Calculated properties

With hybrid DFT (HSE06), we obtain for Cu₃(SeO₃)₂Cl₂ (space group P-1, No. 2) a calculated band gap of 3.1 eV. With r²SCAN+rVV10 shifted to the HSE06 gap, we obtain for CsCrSnS₄ (space group Pm, No. 6) a refractive index at 589 nm (perpendicular to the ab plane) of 2.35, a refractive index at 589 nm (along b) of 2.70 and a refractive index at 589 nm (along a) of 2.71. Calculations on Ti₂RuZn (space group P4/mmm, No. 123) with DFT (r2SCAN) yield an electrons per atom (filled shells, Ti 3d) of 3.0, a band centre from the Fermi level (filled shells, Ti 3d) of -1.98 eV, an electrons per atom (filled shells, Ru 4d) of 7.4, a band centre from the Fermi level (filled shells, Ru 4d) of -2.84 eV, an electrons per atom (filled shells, Zn 3d) of 9.9 and a band centre from the Fermi level (filled shells, Zn 3d) of -7.43 eV. Calculations on Tl₂U₂ZrSe₆ (space group C2/m, No. 12) with r²SCAN+rVV10 yield a mean Bader basin volume (Tl) of 31.7 Å³, a mean Bader basin volume (U) of 22.0 Å³, a mean Bader basin volume (Zr) of 14.2 Å³ and a mean Bader basin volume (Se) of 34.3 Å³. Calculations on Cr₂Pd₂C (space group R-3m, No. 166) with DFT (r2SCAN) yield a states at the Fermi level of 0.72 per eV per atom. Calculations on UCoGe (space group Pnma, No. 62) with DFT (r2SCAN) yield a states at Fermi level with spin-orbit coupling of 0.53 per eV per atom. With DFT (r2SCAN), we obtain for La₂Co₂Ga₂C (space group C2/m, No. 12) a largest spin moment within a sphere of 0.86 μB. Calculations on RbRhTeO6 (space group P312) with DFT (r2SCAN) yield a mean spins with what they induce (Rh) of 2 μB. Calculations on FeGaRuO6 (space group P-31c) with r²SCAN+U yield a log moment slope with log volume of 0.27 and a hydrostatic bulk modulus of 188 GPa. Calculations on Y₂Ir₄GaGe₃ (space group P-4m2, No. 115) with DFT (r2SCAN) yield a colour CIELAB (L*) of 76, a colour CIELAB (a*) of 0.00, a colour CIELAB (b*) of 2 and a colour CIELAB (C*) of 2. With DFT (r2SCAN), we obtain for PdAuTeO₆ (space group C2/c, No. 15) an electrons per atom (filled shells, Pd 4d) of 7.9, a band centre from the valence band top (filled shells, Pd 4d) of -4.37 eV, an electrons per atom (filled shells, Au 5d) of 9.1, a band centre from the valence band top (filled shells, Au 5d) of -3.05 eV, an electrons per atom (filled shells, Te 5s) of 0.8 and a band centre from the valence band top (filled shells, Te 5s) of -10.53 eV. With r²SCAN+rVV10, we obtain for C₂H₃KN₈O₂ (space group P-1, No. 2) an elastic constant (C45) of -6.1 GPa, an elastic constant (C46) of 1.4 GPa and an elastic constant (C56) of -1.2 GPa.